r2SCAN+D3(BJ)+SOC gives the (11-20) surface of CsHgInCl6 in P312 (10.1 Å film) (remark: doubtful: it includes the strain energy of another functional's geometry) a surface energy γ of 0.2 J m⁻².
PBEsol predicts that the (100) surface of W3Si4 in I4/mmm (6.3 Å film) has a work function φ of 4.6 eV.
PET-OMat-S (machine-learned potential) predicts that a neutral interstitial copper atom in rhombohedral GaAl$_{6}$P$_{7}$ in R3 (supercell size: 28 atoms, reference: pure elements) has a formation energy of 1.3 eV.
TM predicts that niobium at a substitutional site in tetragonal iridium in I4/mmm (site fraction 1/36) has a density of states N(E) averaged over approximately E$_{F}$ ± 0.4 eV of 0.927 states/eV per atom.
r²SCAN predicts that a neutral Ga vacancy in Pt6GaGe in I-42m (32-atom cell) has an avg. 1NN radial relaxation around the defect (+ outward, − inward) of -0.031 Å and a max. displacement of host atoms of 0.044 Å.
r²SCAN predicts that neutral antisite silicon on the copper sublattice in hexagonal La$_{2}$CuZnSi$_{2}$ in P-6m2 (cell size N$_{atoms}$ = 24) has a density of states N(E) averaged over approximately E$_{F}$ ± 0.4 eV of 0.518 states/eV per atom.
r2SCAN+D3(BJ) predicts that a (11-20)-oriented surface of rhombohedral Y$_{4}$RuCu$_{2}$Zn in R-3m (7.3 Å thick film) has a work function φ of 3.4 eV.
r2SCAN+SOC predicts that tetragonal Y$_{2}$CuGa in P4/mmm has a volume per atom of 22 Å^3/atom.
HSE06 gives a (100)-oriented surface of monoclinic Zr$_{2}$Mo$_{3}$Ge$_{4}$ in P2$_{1}$/c (12.8 Å thick film) a work function φ of 4.5 eV.
r2SCAN+rVV10+SOC predicts that bismuth on the arsenic site in a sheet of Ni$_{5}$AsTe$_{2}$ (site fraction 1/4) has a substitution energy E$_{sub}$ of 1.1 eV.
HSE06 predicts that phosphorus on the arsenic site (9-fold site) in hexagonal CaPd$_{6}$As$_{4}$ in P-6m2 (site fraction 1/12) (remark: doubtful: it includes the strain energy of another functional's geometry) has a substitution energy E$_{sub}$ of -0.1 eV.
HSE06 predicts that a neutral tellurium vacancy (site 5 of 6) in rhombohedral Zn$_{7}$SeTe$_{6}$ in R3m (supercell size: 42 atoms, reference: pure elements) (remark: doubtful: it includes the strain energy of another functional's geometry) has a formation energy of 3.2 eV.